Computed values

SevenNet-l3i5 (machine-learned potential) run on Pt2 Sc1 Ti1 (Pmma) finished: mean atomic volume = 16.9 Å³ per atom
r2SCAN+rVV10 run on Nb8 Ni1 Ru3 (C2/m) finished: formation enthalpy = -0.13 eV atom⁻¹
DFT (r2SCAN) run on ordered Mg0.2Hg0.8Se (I-4) finished: formation enthalpy = -0.49 eV atom⁻¹
DFT (r2SCAN) run on Cd2 Mg1 Se1 Te2 (Imm2) finished: lattice parameter along the a axis = 4.526 Å, unit cell dimension b = 4.517 Å, lattice constant c = 18.94 Å, crystal density = 5.002 g/cm^3, average nearest-neighbor distance = 2.724 Å, mean bond length at the Cd site for 4-fold coordination = 2.790 Å